At the LAK on r²SCAN geometries level, an In atom (neighbours O at 2.00, 2.04, 2.06 and 2.32 Å; nearest metal Zn at 2.96 Å; 2.68 Å from the defect) at an O vacancy (charge +2; the missing O was bonded to 2 In and 1 Zn; nearest metals In at 2.5 Å, Zn at 2.6 Å, In at 2.7 Å, Ga at 3.3 Å and Ga at 3.6 Å) in underdense amorphous InGaZnO4 of density 4.75 g/cm³ (remark: such values missed their lab check, which had only other elements; a learned potential made the glass; the structure isn't a minimum in HSE06; includes a lasting rearrangement of the glass) shows a ¹¹⁵In quadrupolar coupling constant C_Q of 459 MHz and an asymmetry parameter η of the electric field gradient tensor of 0.67.
According to ωB97M-V//ωB97X-D3(BJ), the gas-phase electron-impact dissociative ionization e + NCl2Br → NClBr⁺ + Cl + 2e (remark: not checked against measurements) has a thermodynamic energy threshold E_thr at 0 K of 11.35 eV.
At the r²SCAN+rVV10 level, the reaction Hf(MeCp)2Me2 → Hf(MeCp)Me2* + MeCp* (Hf(MeCp)2Me2 = dimethylbis(methylcyclopentadienyl)hafnium) on bare Pt(111) slab (1.07 nm² cell) (remark: this method missed its lab check on barriers; a higher saddle may lie on the way; crowded by its periodic images; its electronic state is in doubt; the saddle may be that of another motion) shows a transition-state energy relative to the separated reactants of -2.27 eV.
According to PBEsol with spin-orbit coupling, the SnS-type GeS monolayer (at -2% biaxial strain, relaxed from a polar start) (remark: not checked against measurements) has a valence band maximum relative to the vacuum above (at 0.80 of the way from Γ to X) of -4.264 eV and a CB edge position (0.82 of the way from the zone centre to Y) vs. top vacuum level of -3.399 eV.
According to rev-vdW-DF2 on r²SCAN+rVV10 geometries, Cs (single atom) / free-standing pristine 1L 1H-MoTe2 (remark: the same calculation in r2SCAN+rVV10 missed its lab check) has an E_sheet + E_free atom − E_sheet+atom at the most stable site of 1.42 eV and a saddle-point energy for passing through, measured from the free-atom limit of 5.77 eV.
According to a collision-limit estimate on CCSD(T)//PBE0-D3(BJ), the gas-phase reaction Zr(OMe)3(SH) → Zr(OMe)3 + SH (remark: not checked against measurements) has a common logarithm of an upper bound on the high-pressure-limit rate constant in s⁻¹ at 200 °C of -23.5, a common logarithm of an upper bound on the high-pressure-limit rate constant in s⁻¹ at 300 °C of -16.2 and a common logarithm of an upper bound on the high-pressure-limit rate constant in s⁻¹ at 400 °C of -11.1.
At the PBEsol on HSE06 geometries level, the mean line of the regular Si atoms inside the amorphous SiO2 in a stack of SiO2 on (1-100)-oriented GaN (remark: one small model of the interface; the frozen core made Si's shifts 12% too large in test molecules) shows a σ(ΔE_B) over atoms for Si 2p (initial state) of 0.22 eV.
According to r²SCAN-D4//rev-vdW-DF2, solid Si6O7Cl10 (SMILES Cl[Si]1(Cl)O[Si](Cl)(Cl)O[Si]2(Cl)O[Si](Cl)(Cl)O[Si](Cl)(Cl)O[Si](Cl)(O1)O2) (molecular crystal, space group P21/m, 2 formula units per primitive cell) (remark: the same calculation in rev-vdW-DF2 missed its lab check on differences between like compounds) has a vibrationless sublimation energy Δ_subE at 0 K of 138.5 kJ/mol, a molar enthalpy of sublimation at T = 298 K, taken as the electronic sublimation energy minus 2RT of 133.6 kJ/mol and a D4 dispersion contribution to the static sublimation energy of 100.4 kJ/mol.
According to HISS, nitrogen incorporated in place of oxygen in an amorphous oxide of In, Ga and Zn in the atomic ratio 2:3:1 (at an O site originally bonded to Ga at 1.85 Å, Ga at 2.02 Å, In at 2.09 Å) (remark: a learned potential made the glass; not checked against measurements, and a related check on crystals missed; one site in one model; includes a lasting rearrangement of the glass) has a (+1/−1) thermodynamic transition level below the conduction band edge of 0.87 eV and a (+1/−1) thermodynamic transition level above the valence band edge of 2.76 eV.
According to r²SCAN ΔSCF, a vacancy of O in Si2N2O in Cmc21 (charge +2, atom: N with 3 Si at 1.64 to 1.77 Å, 2.7 Å from the defect) (remark: such values missed their lab check) has a N 1s XPS chemical shift relative to the defect-free host of 2.03 eV, a N 1s initial-state CLS vs. defect-free bulk of 2.18 eV and a core-hole screening component of the nitrogen 1s XPS chemical shift vs. the defect-free crystal of -0.15 eV.
According to PBEsol on r²SCAN geometries, an extra Al atom in amorphous Al2O3 (charge +1, Fermi level at mid-gap, mean over cells' lowest sites) (remark: not checked against measurements; a learned potential made the glass; this method may prefer other sites) has an incorporation energy with respect to bulk Al of -0.44 eV and a solution energy relative to an isolated Al atom of -4.25 eV.
At the PBE0-D3(BJ)/SMD//B3LYP-D4 level, the oxidation of the Si–H bond in Si(OH)F2-H by H2O2 in aqueous solution (3 further explicit waters, etchant at 1 mol/L, multistep oxidation) (remark: this method missed its lab check) shows an activation free energy at 25 °C (largest rise from the reactants or any earlier minimum) of 79.9 kJ/mol and a log10 of the per-bond transition state theory rate in s⁻¹ at 25 °C in 1 M etchant of -1.2.
According to r2SCAN meta-GGA, an In atom (bonded to 4 O; to 5 O without the defect; 2.19 Å from the defect) at an O vacancy (charge +2; the missing O was bonded to 4 In; nearest metals In at 2.2 Å, In at 2.3 Å, In at 2.3 Å, In at 2.7 Å and In at 3.6 Å) in amorphous In2O3 (remark: such values missed their lab check, which had only other elements; a learned potential made the glass; includes a lasting rearrangement of the glass; the sign means little, as η is near 1) has a ¹¹⁵In quadrupolar coupling constant C_Q of -193 MHz and an asymmetry parameter η of the electric field gradient tensor of 0.96.
According to r2SCAN meta-GGA, V_O in a-In-Ga-Zn-O (In:Ga:Zn = 2:1:3) (mean over O sites bonded to 1 In + 1 Ga + 1 Zn) (remark: a learned potential made the glass; not checked against measurements) has an E − ⟨E⟩ over O sites at q = +2 of 0.17 eV.
At the r²SCAN+rVV10 level, the reaction N-H* + Hf(MeCp)2Me(OMe) → N-Hf(MeCp)2(OMe)* + CH4 (Hf(MeCp)2Me(OMe) = methoxo(methyl)bis(methylcyclopentadienyl)hafnium) on AlN(0001) with 75% of the surface Al atoms bearing NH2 and 25% bearing NH3 (1.00 nm² cell) (remark: this method missed its lab check on barriers; an approximate top, which may be no true saddle; the polar slab has an unscreened field; the saddle may be that of another motion) shows a transition-state energy relative to the adsorbed state of 2.15 eV and a transition-state energy relative to the separated reactants of 1.33 eV.
According to rev-vdW-DF2, Mo3 cluster on freestanding monolayer MoS2 with one in 16 top S atoms missing (lowest form found, unreacted with the surface) (remark: the same calculation in r2SCAN+rVV10 missed its lab check; rests on an intact structure that is metastable against reacting with the surface; the flat form isn't level) has a per-atom energy with the bulk metal as zero of 2.45 eV and a per-atom atomization energy of the supported cluster, to free atoms and the bare surface of 4.31 eV.